dissociation of adsorbed RuF₅ into adsorbed RuF₄ and F on Ru(0001)
functional: optB88-vdW//rev-vdW-DF2
remark: the same calculation in rev-vdW-DF2 missed its lab check
energy barrier for the surface reaction from the adsorbed initial state: 0.28 eV
TS energy vs. gas-phase reactant: -4.23 eV

reaction AlH3(N(CH3)3)* → AlH2(N(CH3)3)* + H* on Al-terminated θ-CuAl2(001) precovered with 2.2 dmap per nm², 1.83 nm² cell, dmap: 1-dimethylamino-2-propoxide
functional: r2SCAN+rVV10//rev-vdW-DF2
remark: the same calculation in rev-vdW-DF2 missed its lab check on clean surfaces' barriers; the surface itself rearranges; the saddle has no imaginary mode on a rigid slab
energy barrier for the surface reaction from the adsorbed initial state: 0.70 eV

Al(CH₂CHCH₂)I* → Al(CH₂CHCH₂)* + I* on Al/Co-terminated CoAl(110)
functional: RPBE//rev-vdW-DF2
energy barrier for the surface reaction from the adsorbed initial state: 0.11 eV

the reaction cyclo[CH(SiI)CHCHCHCH]* → cyclo[CH(Si)CHCHCHCH]* + I* on Ru/Si-terminated CsCl-type RuSi(110)
functional: RPBE//rev-vdW-DF2
remark: close to its periodic image, so may depend on the cell's size; the barrier may be far too high, as the path may not begin at the reactant's lowest pose; DFT didn't follow the whole path
energy barrier for the surface reaction from the adsorbed initial state: 0.72 eV

SiF₂N(CH₃)₂* → SiFN(CH₃)₂* + F* on Co/Si-terminated CoSi(100)
functional: RPBE//rev-vdW-DF2
energy barrier for the surface reaction from the adsorbed initial state: 1.17 eV

CH₂N(ads) → CH₂(ads) + N(ads) on Al-terminated γ-TiAl(110)
functional: optB88-vdW//rev-vdW-DF2
remark: the same calculation in rev-vdW-DF2 missed its lab check
energy barrier for the surface reaction from the adsorbed initial state: 1.22 eV

dissociation of cyclic CH(SiCl₂)CHCHCHCH* into (Cp)* + SiCl₂* on Si-terminated CoSi₂(111)
functional: RPBE//rev-vdW-DF2
energy barrier for the surface reaction from the adsorbed initial state: 0.38 eV

PO(a) → O(a) + P(a) dissociation step on the Al-terminated Al₃Ta(110) facet
functional: r2SCAN+rVV10//rev-vdW-DF2
remark: the same calculation in rev-vdW-DF2 missed its lab check; the saddle is mainly another motion than the bond's breaking
energy barrier for the surface reaction from the adsorbed initial state: 0.19 eV

Ta(NH₃)Cl₂_ads → Ta(HCl)(NH₂)Cl_ads on TaN(101̄1) (ε phase, N surface termination)
functional: r2SCAN+rVV10//rev-vdW-DF2
remark: the same calculation in rev-vdW-DF2 missed its lab check; further bonds break past the saddle
energy barrier for the surface reaction from the adsorbed initial state: 2.02 eV

reaction SiFI2(a) → SiI2(a) + F(a) on RhSi(011) in the MnP structure with Si termination (axes b < a < c)
functional: RPBE//rev-vdW-DF2
remark: a lower path, on which other bonds change too, may exist
energy barrier for the surface reaction from the adsorbed initial state: 0.54 eV

reaction AlCpCl2* → AlCpCl* + Cl* on Al-terminated RuAl(100)
functional: rev-vdW-DF2
remark: this method missed its lab check; the top lies below the separated reactants or products
energy barrier for the surface reaction from the adsorbed initial state: 0.41 eV
TS energy vs. gas-phase reactant: -2.04 eV

SiH₂CH₃* → SiHCH₃* + H* on Ni/Si-terminated NiSi(111)
functional: rev-vdW-DF2
remark: this method missed its lab check
energy barrier for the surface reaction from the adsorbed initial state: 0.40 eV

the reaction CH3CHCH* → CH3CCH* + H* on Rh(111)
functional: rev-vdW-DF2
remark: this method missed its lab check
energy barrier for the surface reaction from the adsorbed initial state: 0.23 eV

SiCl₂I* dissociation into SiClI* and Cl* on the Si-terminated C49-TiSi₂(021) surface (a < c < b)
functional: optB88-vdW//rev-vdW-DF2
remark: the same calculation in rev-vdW-DF2 missed its lab check; the surface itself rearranges; a bond is so stretched that an adsorbate may be little more than its pieces; the barrier may be far too high, as the path may not begin at the reactant's lowest pose
energy barrier for the surface reaction from the adsorbed initial state: 0.58 eV

the reaction PF* → F* + P* on Si-terminated PtSi(011) (axes b < a < c)
functional: rev-vdW-DF2
remark: this method missed its lab check
energy barrier for the surface reaction from the adsorbed initial state: 0.33 eV

elementary step SiHI* → SiI* + H* on the Si-terminated (210) surface of TiSi (cell with b < c < a)
functional: optB88-vdW//rev-vdW-DF2
remark: the same calculation in rev-vdW-DF2 missed its lab check
energy barrier for the surface reaction from the adsorbed initial state: 0.47 eV